Simulation summary

## Ba4Zr2SnPbO12 (I4/mmm)
LAK results
remark: doubtful: it includes the strain energy of another functional's geometry
energy of mixing ΔE_mix (reference states: Ba2ZrSnO6 and Ba2ZrPbO6, both in space group P4/mmm): -2.719 meV atom⁻¹